DFT results

MoNiP8 (space group P-31c, no. 163), neutral missing P atom (VP), Wyckoff position 12i (0.05, 0.32, 0.65), P-rich limit / r²SCAN / E_f 1.4 eV
La3CuSnS7 (space group P6_3, no. 173), neutral missing Cu atom (VCu), μ_Cu at the Cu-rich limit / r²SCAN / E_f 1.7 eV
TiTaC2 (space group P4/mmm, no. 123), neutral missing Ti atom (VTi), μ_Ti at the Ti-rich limit / r²SCAN / E_f 6.0 eV
KCr(SO4)2 (space group P-3, no. 147), neutral missing K atom (VK), μ_K at the K-rich limit / r²SCAN+U / E_f 6.0 eV
Rb2LiVS4 (space group Fddd, no. 70), neutral missing Li atom (Va_Li), μ_Li at the Li-rich limit / r²SCAN+rVV10 / E_f 3.7 eV
LaNiGa2 (space group Cmmm, no. 65), neutral missing Ga atom (VGa), Wyckoff 2a, (x, y, z) = (0, 0, 0), Ga-rich chemical potentials / r²SCAN / E_f 2.1 eV
NiTi3S6 (space group P-31c), neutral S vacancy, S-rich / r²SCAN / E_f 2.6 eV
Ba2Pt (space group R-3m, no. 166), neutral missing Pt atom (VPt), μ_Pt at the Pt-rich limit / r²SCAN+rVV10 / E_f 1.8 eV
Y2SiO4(CO3) (space group P-1, no. 2), neutral missing C atom (VC), μ_C at the C-rich limit / r²SCAN / E_f 6.8 eV
Y4RhAl (space group F-43m, no. 216), neutral missing Rh atom (VRh), μ_Rh at the Rh-rich limit / r²SCAN / E_f 2.5 eV
GeAs4Se8 (space group F-43m, no. 216), neutral missing As atom (VAs), μ_As at the As-rich limit / r²SCAN+rVV10 / E_f 1.6 eV
L12 Pt3Sn (space group Pm-3m), neutral Pt vacancy, Pt-rich / r²SCAN / E_f 0.6 eV
Cu2MnSiSe4 (space group Pmn2_1, no. 31), neutral missing Mn atom (VMn), μ_Mn at the Mn-rich limit / r²SCAN / E_f 1.9 eV
Gd3Ga5O12 (space group Ia-3d, no. 230), neutral missing Ga atom (VGa), 24d (0.38, 0, 0.25), Ga-rich chemical potentials / r²SCAN / E_f 8.8 eV
Bi5S7 (space group C2/m), neutral S vacancy, site 4i at 0.05 0 0.78, S-rich / r²SCAN+rVV10 (remark: Another defect let the crystal relax to a form that is 8 meV per atom lower, so the crystal may be unstable, though in a metal so small a gain may come from the sampling of k-points) / E_f -1.0 eV
FeB-type MnB, neutral missing B atom (VB), μ_B at the B-rich limit / r²SCAN / E_f 2.3 eV